LaPt2Ge2 in I4/mmm by PBEsol (remark: without LO-TO splitting) → maximum zone-center phonon frequency (no LO-TO splitting) 233 1/cm
CsSnO6I in P312 by r2SCAN → lowest zone-center optical phonon frequency (negative if imaginary) 53.91 1/cm
HfPtO4 in I41md by PBEsol → atomic volume 11.7 A^3/atom
ZnSb2S in R3m by r²SCAN+D3(BJ) → atomic volume 27.3 A^3/atom
Ba2NiSbO6 in Fm-3m by PBEsol → polycrystalline longitudinal sound velocity 6.161 km/s, polycrystalline transverse sound velocity 3.563 km/s, Θ_D (elastic) 504.4 K
Mg4HgS2Se3 in R3m by BEEF-vdW → theoretical minimum direct band gap 0.856 eV
Sr2Ca4TeSe5 in C2, shear strain of +1.12% between the [100] and [010] directions by vdW-DF-C09 → total energy per atom referenced to zero strain 0.356 meV per atom, shear stress 0.362 GPa
V5Cr in P4/mmm by HSE06 → density of states N(E) averaged over approximately E_F ± 0.2 eV 1.081 states/eV per atom
Ga3AlP2As2 in R3m, (11-20)-plane biaxial strain: +3% by r2SCAN → lattice strain perpendicular to the (11-20) planes -1.358 %
Cs2Li4Br5Cl in I-42m, at 1.5 GPa by PBEsol → atomic volume 26.3 A^3/atom
Mo2Pb3Sb in Fmm2, on the lattice of Mo2Sn3Sb by r2SCAN → density of states N(E) averaged over approximately E_F ± 0.2 eV 0.491 states/eV per atom
TeAsF in P3m1 by HSE06+D3 → lowest zone-center optical phonon frequency (negative if imaginary) -55.22 1/cm